First-principles data

crystal & symmetry & method & heat of formation [eV atom⁻¹] \\
\hline
Sr$_{2}$CaSn$_{2}$ & C2/m & r²SCAN & -0.71 \\
Y$_{2}$CoSi$_{3}$ & Fmmm & r²SCAN & -0.77 \\
Ca3PdCu8 & R3m & r²SCAN & -0.13 \\
RbFeU$_{2}$S$_{4}$ & Cmcm & r²SCAN & -1.54 \\